CoIn₂Sn (#63); r²SCAN; shortest Co–Sn distance: 2.49 Å; shortest Co–In distance: 2.68 Å
RhGe₂Te₂Se₂ (#12); r2SCAN+rVV10; Rh 4d partial density of states at the Fermi level per eV per Rh atom: 0.25; Ge 4s partial density of states at the Fermi level per eV per Ge atom: 0.050; Ge 4p partial density of states at the Fermi level per eV per Ge atom: 0.090; Te 5s partial density of states at the Fermi level per eV per Te atom: 0.011; Te 5p partial density of states at the Fermi level per eV per Te atom: 0.38; Se 4p partial density of states at the Fermi level per eV per Se atom: 0.43
YNi₄As₂ (#136); r²SCAN; reflectivity for light of wavelength 450 nm: 43 %; reflectivity for light of wavelength 550 nm: 47 %; reflectivity for light of wavelength 633 nm: 53 %; reflectivity for light of wavelength 650 nm: 53 %
Ag₅ZnAl₂ (#55); r²SCAN; shortest Ag–Zn distance: 2.66 Å; shortest Ag–Al distance: 2.74 Å
Sr₃Ru₄O₁₂ (#139); r²SCAN; logarithmic volume derivative of the magnetic moment: 0.10; bulk modulus B: 174 GPa
SrHg2CdF8 (I-4m2); r²SCAN; Bader partial charge averaged over Sr sites: 1.72 e; Bader partial charge averaged over Hg sites: 1.37 e; Bader partial charge averaged over Cd sites: 1.54 e; Bader partial charge averaged over F sites: -0.75 e
Ca₃Sn₄ (#71); r²SCAN; cell volume per atom: 30.6 Å3/atom
Ti₄ZnN₂ (#63); r²SCAN; Ti 3d partial density of states at the Fermi level per eV per Ti atom: 0.53; Zn 3d partial density of states at the Fermi level per eV per Zn atom: 0.020; N 2p partial density of states at the Fermi level per eV per N atom: 0.031
Cu₂Ag₂Au₃ (#65); r²SCAN; Cu 3d partial density of states at the Fermi level per eV per Cu atom: 0.096; Ag 4d partial density of states at the Fermi level per eV per Ag atom: 0.031; Au 5d partial density of states at the Fermi level per eV per Au atom: 0.091
RaSrCl₄ (#123); r2SCAN+rVV10; in-plane (ab) electron effective mass: 0.50 m_0; electron mass parallel to the c-axis: 0.47 m_0
Y₅Ag₂Bi (#140); r²SCAN; spectral extent of optical hyperbolicity: 0.00 eV; interband ε_2 averaged over 800–2500 nm: 36
BaSn3O4 (P-62c); r2SCAN shifted to the HSE06 gap; long-wavelength limit of the optical refractive index n_∞: 2.31; high-frequency relative permittivity: 5.33; 589 nm refractive index: 2.49; long-wavelength birefringence: 0.067; refractive-index anisotropy at 589 nm: 0.075; direct absorption onset at α = 1 μm⁻¹: 2.58 eV
Hf₂Co₃Ru (#194); r²SCAN; hafnium 5d occupation number per atom: 3.1; hafnium 5d band centre (filled states only, Fermi level at zero): -2.79 eV; cobalt 3d occupation number per atom: 7.8; cobalt 3d band centre (filled states only, Fermi level at zero): -2.57 eV; ruthenium 4d occupation number per atom: 7.4; ruthenium 4d band centre (filled states only, Fermi level at zero): -2.87 eV
MnF3 (P21/c); r2SCAN+U; magnetization: 0.93 T
AcThTe6 (Amm2); r2SCAN+rVV10; λ at the reflectance dip: 470 nm; reflectivity at the dip: 30 %
Ti4Zn2CN (P-3m1); r²SCAN (remark: metallic, and in good metals electrons carry most of the heat); Pugh ratio (K/G): 1.60; longitudinal sound velocity: 6.95 km/s; S-wave velocity V_S: 4.06 km/s; average sound speed v_avg: 4.50 km/s; Debye temperature T_D: 565 K; minimum lattice thermal conductivity κ_min: 1.5 W/mK
Pt₃V₂S₈ (#55); r2SCAN shifted to the HSE06 gap; theoretical E_onset − E_g: 0.23 eV; direct absorption onset at α = 10 μm⁻¹: 1.07 eV; direct optical absorption coefficient α at λ = 589 nm: 26 per μm; ideal solar cell efficiency for a 0.5 μm thick absorber with direct absorption only: 22.1 %
orthorhombic perovskite KMnF₃ (#62); HSE; theoretical electronic band gap: 5.24 eV
Ca5Rh12Ga7 (R-3m); r²SCAN; free-carrier plasma frequency: 3.10 eV; root-mean-square Fermi velocity: 3.27 ×10⁵ m/s; bulk resistivity × electron mean free path: 19.0 ×10⁻¹⁶ Ω m²; ω_p,min: 2.68 eV; maximum Drude plasma frequency: 3.80 eV; ρ_0λ along the best axis: 13.6 ×10⁻¹⁶ Ω m²
ordered Sn₀.₇₅Ge₀.₂₅ (#115); r²SCAN; tin 5s occupation number per atom: 1.3; tin 5s band centre (filled states only, Fermi level at zero): -7.84 eV; tin 5p occupation number per atom: 2.6; tin 5p band centre (filled states only, Fermi level at zero): -3.11 eV; germanium 4s occupation number per atom: 1.4; germanium 4s band centre (filled states only, Fermi level at zero): -9.01 eV
NaErCl₄ (#13); r2SCAN+rVV10; G-modulus: 10.9 GPa; E: 28.5 GPa; ν: 0.31; density: 3.51 g cm⁻³; bulk modulus B: 24.2 GPa; universal anisotropy factor A_U: 0.83
laurionite-type Sr(OH)I; r²SCAN; Bader partial charge averaged over Sr sites: 1.62 e; Bader partial charge averaged over O sites: -1.36 e; Bader partial charge averaged over H sites: 0.54 e; Bader partial charge averaged over I sites: -0.80 e
NaNiInCl6 (P-31c); r2SCAN+U; EFG V_zz (Cl): -11.6 ×10²¹ V/m²; EFG asymmetry parameter η at the Cl site: 0.51; Cl NQCC (absolute value): 22.9 MHz; highest pure quadrupole resonance frequency of chlorine: 12.0 MHz
AgInZrS₄ (#74); r²SCAN; stiffness matrix element C44: 28.8 GPa; stiffness matrix element C55: 28.3 GPa; stiffness matrix element C66: 10.5 GPa
C24H18Cl4Mn2N12 (P-1); r2SCAN+rVV10; stiffness matrix element C11: 17.0 GPa; stiffness matrix element C12: 12.6 GPa; stiffness matrix element C13: 14.1 GPa; stiffness matrix element C22: 23.0 GPa; stiffness matrix element C23: 9.1 GPa; stiffness matrix element C33: 31.5 GPa
BaEuAg2Te2F2 (P4mm); r2SCAN shifted to the HSE06 gap; long-wavelength limit of the optical refractive index n_∞: 2.35; high-frequency relative permittivity: 5.52; 589 nm refractive index: 2.50; long-wavelength birefringence: 0.015; refractive-index anisotropy at 589 nm: 0.027; direct absorption onset at α = 1 μm⁻¹: 2.70 eV
KLi6TaO6 (R-3m); r²SCAN; in-plane (ab) electron effective mass: 4.9 m_0; electron mass parallel to the c-axis: 3.6 m_0
Mg3Ni2CuIn3 (P-62m); r²SCAN; interband imaginary permittivity ε″ at 0.5 eV: 84; interband imaginary permittivity ε″ at 0.75 eV: 57; interband imaginary permittivity ε″ at 1 eV: 49; interband imaginary permittivity ε″ at 1.25 eV: 44; interband imaginary permittivity ε″ at 1.5 eV: 23; interband imaginary permittivity ε″ at 2 eV: 23
LaPd₇Bi₂ (#139); r²SCAN; stiffness matrix element C11: 126 GPa; stiffness matrix element C12: 105 GPa; stiffness matrix element C13: 95.5 GPa; stiffness matrix element C33: 147 GPa; stiffness matrix element C44: 40.3 GPa; stiffness matrix element C66: 44.1 GPa
Rh₂NbGe (#139); r²SCAN; λ at the reflectance dip: 700 nm; reflectivity at the dip: 51 %
Hg₂InCl (#63); r2SCAN+rVV10; interband imaginary permittivity ε″ at 3 eV: 14; interband imaginary permittivity ε″ at 5 eV: 4.9
TiPtIn₂ (#63); r²SCAN; G-modulus: 28.5 GPa; E: 78.0 GPa; ν: 0.37; density: 9.95 g cm⁻³; bulk modulus B: 90.1 GPa; universal anisotropy factor A_U: 3.6